We ran PBEsol on CdPbHg6Se8 in Pm and found that its average volume per atom is 30.0 A^3/atom.
When monoclinic InAlSe2(001) surface in C2/c (9.8 Å thick) is calculated with HISS, the conduction band minimum below the vacuum level is 3.47 eV.
We ran HSE06 on Al substituting for Tl (site 1 of 2) in TlInBr3 in R3 (1 in 6) and found that its lattice parameter a is 7.972 angstrom, its c is 20.60 angstrom, its average nearest-neighbor distance at the 6-coordinate dopant site is 3.246 angstrom and its relative variation of the volume per atom is -0.618 %.
We ran PBEsol on rhombohedral ZnInAsTe(11-20) surface in R3m (8.6 Å thick) and found that its conduction band minimum below the vacuum level is 3.98 eV.